Computed values

## Br adsorbed on clean Si(100)-p(2×2) with tilted dimers, 5.1 atoms/nm², reaction 1/2 Br2(g) → Br(surface), periodic surface cell, 1.18 nm² in area
RPBE//r2SCAN+rVV10 results
remark: r2SCAN+rVV10 missed its lab check on metals
avg. reaction energy, zero to current coverage: -1.95 eV
average reaction energy from 3.4 per nm² to this coverage: -1.88 eV

## substitutional Mg at a top-layer Si site of the Si-terminated IrSi(011) surface, indexed with b < a < c
rev-vdW-DF2 results
remark: this method missed its lab check on pure metals; reference state: a whole plane shifted sideways, so it may depend on the slab's size
E_seg (vs. equivalent site 4.5 Å deep, negative when this site is preferred): -1.23 eV

## Cu2O(100) with 5.6 bridging OH per nm² (a model of copper's native oxide), reaction Ru(tmm)(CO)3 → Ru(tmm)(CO)2* + CO (Ru(tmm)(CO)3 = tricarbonyl(trimethylenemethane)ruthenium) at a full inhibitor layer of 3-hexyne (bound by hexyne + H* → C6H11*; 2.8 per nm²), 1.43 nm² cell, gas at 10 Pa
transition-state theory on r2SCAN+rVV10 results
remark: not checked against measurements; a higher saddle may lie on the way; an unconfirmed saddle; the separated products may be too high; with estimated vibrations
log10 of the net rate per site in s⁻¹ at 150 °C, ignoring competing reactions: -27.3
log10 of the net rate per site in s⁻¹ at 250 °C, ignoring competing reactions: -22.3
log10 of the net rate per site in s⁻¹ at 350 °C, ignoring competing reactions: -18.9

## GaP (space group F-43m), (111) coherent twin boundary, rotation twin, 3% tensile strain normal to the plane, including the work done against that constant stress, repeat distance 36 Å
HSE06 on r2SCAN geometries results
remark: not checked against measurements
theoretical bandgap narrowing: 0.016 eV
ΔEv relative to the perfect crystal: 0.011 eV
conduction band offset relative to the perfect crystal (positive upward): -0.005 eV
theoretical band gap of the unfaulted crystal: 2.198 eV

## amorphous SiO2 with 4.1 OH per 100 Å² of surface, H2O adsorbed on a full inhibitor layer of HCOOH (bound by HCOOH + OH* → CHO2* + H2O; 4.1 per nm²), 1.45 nm² of surface per supercell
r2SCAN+rVV10 results
remark: one patch of a glass that a learned potential made; the reference surface relaxed to a lower form; the slab has a lower form
nearest-neighbor distance from the molecule's H to surface O: 1.99 angstrom
adsorbate net charge from Bader analysis: 0.01 e

## the reaction chd* → cyclo[CH2CHCHCHCHCH]* + H* on Ru(0001) precovered with 9.8 O per nm², 1.02 nm² cell, chd: 1,3-cyclohexadiene
harmonic transition-state theory on r2SCAN+rVV10//rev-vdW-DF2 results
remark: the same calculation in rev-vdW-DF2 missed its lab check on clean surfaces' barriers; the layer rearranges into a higher form than its reference, and a lower one may exist
log10 kf(200 °C) in s⁻¹: 12.7
log10 kf(300 °C) in s⁻¹: 12.8
log10 kf(400 °C) in s⁻¹: 12.9

## gas-phase reaction CH3CCN(CH3)CH3 → CH3CCNCH3 + CH3
ωB97M(2)//PBE0-D3(BJ) results
molar reaction enthalpy at 298 K: 283.9 kJ/mol

## single Ru adatom on W(110) with 0.25 ML Ir substituted into the top layer
r2SCAN+rVV10 results
remark: the added element's arrangement is assumed
nearest-neighbour distance to W at the preferred adsorption site: 2.36 angstrom
perpendicular height over the clean surface's highest atom, in the most favorable site: 1.78 angstrom
net atomic charge from Bader analysis at the most stable site: -0.45 e
abs(ms) of the adatom from Hirshfeld partitioning, lowest-energy adsorption site: 0.00 Bohr magnetons

## gaseous InMe2(SMe), name: (methanethiolato)dimethylindium
binary-encounter-Bethe (BEB) theory on Hartree-Fock orbitals with an ωB97M-V threshold results
remark: not checked against measurements
total electron-impact ionization cross section at 10 eV: 0.432 Å²
total electron-impact ionization cross section at 12 eV: 1.50 Å²
total electron-impact ionization cross section at 15 eV: 3.26 Å²
total electron-impact ionization cross section at 20 eV: 7.15 Å²
total electron-impact ionization cross section at 30 eV: 12.2 Å²
total electron-impact ionization cross section at 50 eV: 16.2 Å²

## amorphous InGaZnO4 generated with a cooling rate of 270 K/ps, O atom (bonded to 1 In and 2 Ga; 2.37 Å from the defect) at interstitial H (charge -1; as a hydroxyl; nearest metals Zn at 2.1 Å, Ga at 2.3 Å, Ga at 2.5 Å, In at 2.9 Å and In at 3.2 Å)
LAK on r2SCAN geometries results
remark: such values missed their lab check; a learned potential made the glass; metals trap two of the electrons, and in HSE06 such forms are almost never as stable as charge +1; includes a lasting rearrangement of the glass
NQCC C_Q for ¹⁷O: 4.00 MHz

## a-Si2N2O surface with 1.7 NH2 nm⁻², 3.4 OH nm⁻² and 3.4 NH nm⁻², reaction MoF6 → MoF5* + F* (opening one of the surface's Si-N bonds), supercell area 1.18 nm², p_gas = 10 Pa
transition-state theory on rev-vdW-DF2//r2SCAN+rVV10 results
remark: this method missed its lab check on sticking probabilities; a higher saddle may lie on the way; includes a surface proton's move; its edge-sharing tetrahedra may be unusually reactive; one patch of a glass that a learned potential made; the slab has a lower form; with estimated vibrations
log10 of the net rate per site in s⁻¹ at 150 °C, ignoring competing reactions: -8.0
log10 of the net rate per site in s⁻¹ at 250 °C, ignoring competing reactions: -6.8
log10 of the net rate per site in s⁻¹ at 350 °C, ignoring competing reactions: -5.9
log10 of the net rate per site in s⁻¹ at 450 °C, ignoring competing reactions: -5.6

## Cu (space group Fm-3m), bound pair of Cu vacancies
RPBE results
remark: not checked against measurements
binding energy of the complex for 2 × Cu vacancy (positive if bound): 0.05 eV